{"formula": "RuIr2VO8", "sg": "Cmm2", "xc": "GGA-PBE", "D(E) averaged from about 0.4 eV below to about 0.4 eV above E_F [states/eV per atom]": 0.541, "spin polarization around the Fermi energy [%]": 15.95, "maximum local spin moment [μB]": 0.582}
{"formula": "Li2Mg", "sg": "Cmcm", "case": "(100) surface, 7.3 Å film", "xc": "r2SCAN+D3(BJ)", "D(E) averaged from about 0.2 eV below to about 0.2 eV above E_F [states/eV per atom]": 0.614}
{"formula": "ordered In0.75Ga0.25N (010)", "sg": "Cm", "case": "film 8.7 angstroms in thickness", "xc": "PBEsol+D3(BJ)", "CBM depth below vacuum [eV]": 4.8}
{"formula": "GaAl3PSb3", "sg": "Pm", "xc": "PET-OMAD-S (machine-learned potential)", "V/N [Å3/atom]": 27}
{"formula": "W2MoSi6 (100)", "sg": "C2/m", "case": "film 3.9 angstroms in thickness", "xc": "GGA-PBE", "average nearest-neighbor distance ⟨d_NN⟩ [Å]": 2.523, "film thickness measured between the outermost atomic centers [Å]": 2.497, "minimum interatomic distance [Å]": 2.481}
{"formula": "ScInTa2O8", "sg": "P2", "xc": "GGA-PBE", "formation enthalpy [eV atom⁻¹]": -2.8}
{"formula": "Li2TaNbO6", "sg": "R-3", "case": "(11-20) surface, 10.3 Å film", "xc": "GGA-PBEsol", "theoretical E_gap [eV]": 3.1}
{"formula": "TlGa3Al4", "sg": "R-3m", "xc": "GGA-PBEsol", "remark": "doubtful", "average nearest-neighbor distance ⟨d_NN⟩ [Å]": 2.961}
{"formula": "WMo2VO8", "sg": "Cm", "xc": "rVV10", "remark": "doubtful", "D(E) averaged from about 0.4 eV below to about 0.4 eV above E_F [states/eV per atom]": 0.171}
{"formula": "Ti4S4TeSe3", "case": "sheet", "xc": "GGA-PBEsol", "remark": "doubtful", "CBM depth below vacuum [eV]": 5.5}
{"formula": "MgHf2O5 (010)", "sg": "Cmcm", "case": "film 10.4 angstroms in thickness", "xc": "GGA-PBEsol", "remark": "doubtful: it includes the strain energy of another functional's geometry", "γ_surf [J/m^2]": 1.8}
{"formula": "ordered Ge0.25Si0.75O2", "sg": "Cmmm", "case": "Ge_Si[0] defect (site 1 of 2), 24-atom host supercell, chemical potentials taken from the elemental phases", "xc": "GGA-PBE", "energy of formation [eV]": 3.2}